Computed values

- ZrC2O6 (C222, No. 21): MACE-MPA-0 (machine-learned potential) (remark: without LO-TO splitting) maximum zone-center phonon frequency (no LO-TO splitting) 1166 cm⁻¹
- NbHfBa2O6 (P4/mmm, No. 123), +6.75% shear strain between [001] and [110]: GGA-PBEsol density of states N(E) averaged over approximately E_F ± 0.2 eV 0.217 states/eV per atom, ΔE vs. the undeformed cell 17.13 meV atom⁻¹, shear component of the stress tensor 5.861 GPa
- β-tin silicon, +2% biaxial strain in the (001) plane, other dimensions held: PET-OMAD-S (machine-learned potential) (remark: without LO-TO splitting) maximum zone-center phonon frequency (no LO-TO splitting) 301 cm⁻¹ [lab value: unstrained Si (Fd-3m): highest zone-centre phonon 520 cm⁻¹ (Raman scattering)]
- zircon-type BTaO4: r²SCAN second-order elastic constant C33 670.2 GPa, second-order elastic constant C44 170.8 GPa, Poisson's ratio (Voigt–Reuss–Hill average) 0.260, longitudinal sound velocity v_l (polycrystalline) 8.124 km s⁻¹, isotropic aggregate V_S 4.630 km s⁻¹, θ_D^el 740.8 K
- calcium fluoride (Pmc21, No. 26): PBE+D4 calculated band gap 6.16 eV [lab value: CaF2 (Fm-3m): band gap 12.0 eV (approximate value)]
- Cu3Ir (Cmmm, No. 65), at 12 GPa: r²SCAN density of states N(E) averaged over approximately E_F ± 0.2 eV 0.509 states/eV per atom, Fermi-surface average of v_F 5.505 10⁵ m/s
- Zr2ZnMgO6 (R3, No. 146): MACE-MPA-0 (machine-learned potential) formation energy -2.93 eV atom⁻¹
- TaZrSe4 (P-3m1), on the lattice of TaMoSe4: PBE+D3(BJ) calculated band gap 0.00 eV